According to PET-OMat-S (machine-learned potential), HfAlC2 (P4/mmm) has an elastic constant C44 of 106.2 GPa, a Hill-averaged Poisson ratio of 0.248, a polycrystalline longitudinal sound velocity of 6.583 km/s, a polycrystalline shear wave velocity of 3.811 km/s and a ΘD (elastic) of 558.6 K. At the r2SCAN level, a neutral Ta monovacancy (VTa) (site 2 of 2) in ZrTa3C4 (R-3m) (32-atom supercell) shows an average outward displacement of the defect's nearest neighbors of 0.053 Å and a maximum displacement of a host atom from its unrelaxed position of 0.079 Å.